Simulation summary

At the r2SCAN + spin-orbit coupling level, MnIr3 (No. 12) shows a m_L(Mn) with the spin axis along [−0.20 0.90 1] of 0.071 μB and a m_L(Mn) with the spin axis along [0.14 1 −0.15] of 0.081 μB.
At the r2SCAN + spin-orbit coupling level, MnInGaBr4 (No. 11) shows a Mn orbital magnetic moment (spin quantization axis along b) of 0.016 μB and a m_L(Mn) with the spin axis along [1 0 0.30] of 0.014 μB.
At the r2SCAN + spin-orbit coupling level, Y2CoIr3 (No. 166) shows a m_L(Y) with the spin axis along [0.40 0.81 1] of -0.004 μB, a m_L(Co) with the spin axis along [0.40 0.81 1] of 0.090 μB, a m_L(Ir) with the spin axis along [0.40 0.81 1] of 0.023 μB, a m_L(Y) with the spin axis along [0.50 1 −0.12] of 0.002 μB, a m_L(Co) with the spin axis along [0.50 1 −0.12] of 0.093 μB and a m_L(Ir) with the spin axis along [0.50 1 −0.12] of 0.018 μB.
At the r2SCAN + spin-orbit coupling level, FePtP (No. 129) shows an orbital moment of Fe for c-axis magnetisation of -0.011 μB and a local orbital moment on Fe for spin quantisation along the a axis of 0.041 μB.
According to r2SCAN + spin-orbit coupling, FeRh6Cu (No. 123) has an orbital moment of Fe for c-axis magnetisation of 0.055 μB, an orbital moment of Cu for c-axis magnetisation of 0.009 μB, a Fe orbital moment for magnetization along [110] of 0.062 μB and a Cu orbital moment for magnetization along [110] of 0.005 μB.
According to r2SCAN + spin-orbit coupling, Hf2Mn3Ni (No. 166) has an orbital moment of Hf for c-axis magnetisation of -0.053 μB, an orbital moment of Mn for c-axis magnetisation of -0.003 μB, a local orbital moment on Hf for spin quantisation along the a axis of -0.067 μB and a local orbital moment on Mn for spin quantisation along the a axis of 0.001 μB.
According to r2SCAN + spin-orbit coupling, Ni14RhPt (Amm2) has a local orbital moment on Rh for spin quantisation along the a axis of 0.049 μB and an orbital moment of Rh for c-axis magnetisation of 0.038 μB.
At the r2SCAN + spin-orbit coupling level, CaMn2Al9 (No. 191) shows an orbital moment of Mn for c-axis magnetisation of 0.013 μB and a Mn orbital moment for magnetization along [120] of 0.021 μB.
At the r2SCAN + spin-orbit coupling level, Ti6Fe5Ir (No. 65) shows an Ir orbital magnetic moment (spin quantization axis along b) of 0.026 μB and an orbital moment of Ir for c-axis magnetisation of 0.030 μB.
According to r2SCAN + spin-orbit coupling, Ra3MnTa2O9 (P-3m1) has a m_L(Mn) with the spin axis along [−0.15 −0.31 1] of 0.003 μB.
At the r2SCAN + spin-orbit coupling level, ScHfFeCu (No. 99) shows an orbital moment of Sc for c-axis magnetisation of -0.005 μB, an orbital moment of Hf for c-axis magnetisation of -0.030 μB, a local orbital moment on Hf for spin quantisation along the a axis of -0.021 μB and a local orbital moment on Fe for spin quantisation along the a axis of 0.028 μB.
At the r2SCAN + spin-orbit coupling level, NbMnAs (Pnma) shows a Mn orbital magnetic moment (spin quantization axis along b) of 0.042 μB and a local orbital moment on Mn for spin quantisation along the a axis of 0.039 μB.
At the r2SCAN + spin-orbit coupling level, Zr3Mn2Fe (P4/mmm) shows an orbital moment of Mn for c-axis magnetisation of -0.010 μB, an orbital moment of Fe for c-axis magnetisation of 0.037 μB, a local orbital moment on Mn for spin quantisation along the a axis of -0.003 μB and a local orbital moment on Fe for spin quantisation along the a axis of 0.036 μB.
At the r2SCAN + spin-orbit coupling level, GdNiBi (No. 216) shows a Gd orbital moment for magnetization along [1 −1 1] of -0.003 μB and a Gd orbital moment for magnetization along [110] of -0.007 μB.
According to r2SCAN + spin-orbit coupling, TiVCrMn (No. 99) has a local orbital moment on Cr for spin quantisation along the a axis of -0.010 μB and a local orbital moment on Mn for spin quantisation along the a axis of 0.009 μB.
According to r2SCAN + spin-orbit coupling, Hf2TiIn3 (Cmmm) has a local orbital moment on Hf for spin quantisation along the a axis of -0.014 μB, a local orbital moment on Ti for spin quantisation along the a axis of -0.067 μB and a Hf orbital magnetic moment (spin quantization axis along b) of -0.016 μB.
At the r2SCAN + spin-orbit coupling level, CoPd2Pt8 (No. 12) shows a m_L(Co) with the spin axis along [0.18 0 1] of 0.036 μB, a m_L(Pd) with the spin axis along [0.18 0 1] of -0.001 μB, a Co orbital magnetic moment (spin quantization axis along b) of 0.032 μB and a Pd orbital magnetic moment (spin quantization axis along b) of -0.008 μB.
According to r2SCAN + spin-orbit coupling, FeRh4Ir4 (I4/mmm) has an orbital moment of Ir for c-axis magnetisation of 0.054 μB, a Fe orbital moment for magnetization along [110] of 0.101 μB, a Rh orbital moment for magnetization along [110] of -0.001 μB and an Ir orbital moment for magnetization along [110] of 0.053 μB.
According to r2SCAN + spin-orbit coupling, LuMn2Ge2 (I4/mmm) has a m_L(Lu) with the spin axis along [0 −0.94 1] of -0.004 μB, a m_L(Mn) with the spin axis along [0 −0.94 1] of 0.012 μB and a local orbital moment on Mn for spin quantisation along the a axis of 0.014 μB.
At the r2SCAN + spin-orbit coupling level, Fe2GaAl (No. 139) shows an orbital moment of Fe for c-axis magnetisation of 0.056 μB and a local orbital moment on Fe for spin quantisation along the a axis of 0.059 μB.
According to r2SCAN + spin-orbit coupling, Fe2CuGa (No. 123) has an orbital moment of Fe for c-axis magnetisation of 0.046 μB and a local orbital moment on Fe for spin quantisation along the a axis of 0.054 μB.
According to r2SCAN + spin-orbit coupling, CuCrHfS4 (No. 74) has a local orbital moment on Cr for spin quantisation along the a axis of -0.017 μB and a Cr orbital magnetic moment (spin quantization axis along b) of -0.018 μB.
At the r2SCAN + spin-orbit coupling level, Nb3CrMn2 (No. 123) shows an orbital moment of Mn for c-axis magnetisation of 0.007 μB.
According to r2SCAN + spin-orbit coupling, CrCo2Ni9 (No. 123) has an orbital moment of Cr for c-axis magnetisation of -0.004 μB and a local orbital moment on Cr for spin quantisation along the a axis of -0.003 μB.